DFT results

Calculations on cubic K2Se(111) grown on cubic Si(100), lattice match 2 with r²SCAN+rVV10 yield a work of interfacial separation of 0.663 J m-2, a minimum distance across the interface d_min of 2.47 Å and an interface dipole potential of -3.17 eV.
Calculations on hexagonal NbSi2(10-10) grown on cubic CoAl(110), lattice match 2 with r²SCAN+rVV10 yield a work of interfacial separation of 3.43 J m-2, a minimum distance across the interface d_min of 2.19 Å and a Φ(NbSi2) − Φ(CoAl) of -0.435 eV.